DFT results

AuI2Rb (R-3m) was studied in r2SCAN shifted to the HSE06 gap+SOC, where its index of refraction at 589 nm for light polarized perpendicular to the c-axis equals 1.61 and its index of refraction along c at a wavelength of 589 nm equals 1.93.

Au5Mn2 (C2/m) was studied in r²SCAN, where its absolute local spin moment on Mn including SOC equals 4.27 Bohr magnetons.

CoMo2Ni (Pmmm) was studied in r²SCAN, where its ε′(633 nm) equals -2.6 and its ε″(633 nm) equals 31.

Cu2Mg2Pt3 (Cmmm) was studied in r²SCAN, where its V/N equals 14.5 Å³ per atom.

Ba5O2P2 (Ima2) was studied in r2SCAN+rVV10, where its Bader volume averaged over Ba sites equals 29.2 Å³, its Bader volume averaged over P sites equals 46.4 Å³ and its Bader volume averaged over O sites equals 18.6 Å³.

Within r²SCAN, HfZr2Pd2Cu2As4 (Pm) is found to have a V_zz at the Hf nucleus of 10.9 ×10²¹ V/m², an electric field gradient asymmetry η at the hafnium nucleus of 0.11, a Hf quadrupolar coupling constant C_Q (absolute value) of 884 MHz and a highest nuclear quadrupole resonance frequency of hafnium of 189 MHz.

As2Ba2O9Te (P-1) was studied in r²SCAN, where its V/N equals 16.6 Å³ per atom.

AgS4SnTe (Imma) was studied in r²SCAN, where its imaginary part of the interband dielectric function at 0.5 eV equals 7.6, its imaginary part of the interband dielectric function at 0.75 eV equals 10, its imaginary part of the interband dielectric function at 1 eV equals 3.9, its imaginary part of the interband dielectric function at 1.25 eV equals 1.8, its imaginary part of the interband dielectric function at 1.5 eV equals 3.9 and its imaginary part of the interband dielectric function at 2 eV equals 3.9.